DFT results

crystal  space group  case  functional  remark  result
chalcopyrite BeSiN₂  -  -1.5% biaxial strain in the (100) plane  PBEsol on HSE06 bands + spin-orbit coupling  -  electron mobility at 300 K (normal to the strained plane) 1772 cm²/(V s); hole mobility at 300 K (mean over directions) 114.8 cm²/(V s); hole mobility at 300 K (in the strained plane, on average) 126.8 cm²/(V s); hole mobility at 300 K (normal to the strained plane) 90.88 cm²/(V s)
hexagonal strontium zinc aluminum silicide Sr₃ZnAl₃Si₂  P6̄2m, #189  -  HISS  -  calculated band gap 0.00 eV
trigonal titanium tin oxide Ti₆Sn₂O  P3̄m1, #164  -  PBEsol+DMFT  -  largest lasting moment of a d shell in the paramagnet 0.279 μB; largest instantaneous moment of a d shell 1.667 μB; mass enhancement of the quasiparticles 1.346
tetragonal KN₃  I4/mcm, #140  -2% uniaxial strain along [100]  evGW0@PBEsol  -  calculated smallest direct gap 7.569 eV
monoclinic Ga₂SbS  C2/m, #12  -  HSE06 hybrid DFT  -  calculated band gap 0.00 eV
NbTiGe2  P2/m  -  HSE06 hybrid DFT  -  volume 16.3 Å³/atom
trigonal Zr₂VC₂N  P3̄m1, #164  -  PBEsol+DMFT  -  largest lasting moment of a d shell in the paramagnet 0.126 μB; largest instantaneous moment of a d shell 1.759 μB; mass enhancement of the quasiparticles 1.155
cubic Ba-La compound Ba₃La  Fm3̄m, #225  -  WC  -  density of states within about 0.2 eV of the Fermi level 1.244 states/eV per atom; mean Fermi velocity 2.753 10⁵ m/s; shear modulus (Hill average) 11.39 GPa; Young's modulus (Hill average) 27.28 GPa; elastic constant C11 24.56 GPa; elastic constant C12 10.22 GPa
orthorhombic Sr₂RuRhFe₂Si₄  C222, #21  -  r²SCAN+rVV10  -  volume 17.3 Å³/atom
rhombohedral Ta-Be-Co compound Ta₂BeCo₃  R3̄m, #166  on the lattice of Ta2BeNb3  DFT (PBEsol)  without LO-TO splitting  highest zone-center phonon 267 cm-1
SrHgC2O6  R-3  -  DD-RSH-CAM  -  calculated smallest direct gap 6.494 eV
trigonal TaTi₂SiC₄  P3m1, #156  -  TM  -  volume 12.6 Å³/atom
hexagonal Ta-Mo compound Ta₄Mo₃  P6/mmm, #191  -  r2SCAN meta-GGA  -  formation energy -0.02 eV/atom
hexagonal zirconium nickel silicide ZrNi₆Si₄  P6̄m2, #187  -  PET-OMat-S (machine-learned potential)  -  elastic constant C44 93.82 GPa; Poisson's ratio (Hill average) 0.314; longitudinal speed of sound in a polycrystal 6.484 km/s; transverse speed of sound in a polycrystal 3.377 km/s; elastic Debye temperature 487.6 K
hexagonal hafnium germanide HfGe₂  P6₂22, #180  -  HSE06 hybrid DFT  without LO-TO splitting  highest zone-center phonon 224 cm-1
MgSnSiO5  Cc  -  DFT (PBEsol)  -  lowest optical phonon at the zone centre (negative if imaginary) 92.29 cm⁻¹; mean electronic relative permittivity 3.322; long-wavelength refractive index (mean over directions) 1.823
orthorhombic Ba-Ni-Cu compound Ba₂NiCu  Amm2, #38  -  AM05  -  formation energy 0.09 eV/atom
HfZrGe2  R-3m  -  BEEF-vdW  -  formation energy -0.61 eV/atom
tetragonal strontium silver fluoride SrAgF₄  I4/mcm, #140  -  HSE06 hybrid DFT  -  density of states within about 0.4 eV of the Fermi level 0.442 states/eV per atom
tetragonal CdCN₂  I4̄2d, #122  +0.75% biaxial strain in the (100) plane  r2SCAN meta-GGA  without LO-TO splitting  highest zone-center phonon 2073 cm-1
orthorhombic rubidium cadmium oxide Rb₂CdO₂  Ibam, #72  -  r2SCAN meta-GGA  doubtful  hole mass (harmonic mean over directions) 2.996 m_e
orthorhombic niobium boride Nb₃B₄  Immm, #71  -  DFT (PBEsol)  -  electron-phonon coupling constant λ 0.319; electrons' mean free path at 300 K 12.14 nm
trigonal lanthanum yttrium oxide LaYO₃  P3m1, #156  -0.75% biaxial strain in the (0001) plane  r2SCAN meta-GGA  -  lattice constant a 3.772 Å; lattice constant c 6.042 Å; density 6.151 g/cm³; mean distance to the nearest neighbour 2.325 Å; shortest distance from O to its first shell of neighbours 2.226 Å; longest distance from O to its first shell of neighbours 3.129 Å
tetragonal Mg-La-Y compound Mg₂LaY₃  P4/mmm, #123  -  r²SCAN+SOC  -  density of states within about 0.4 eV of the Fermi level 1.173 states/eV per atom; energy of mixing from MgLa2 and MgY2 in the P4/mmm structure 0.248 meV/atom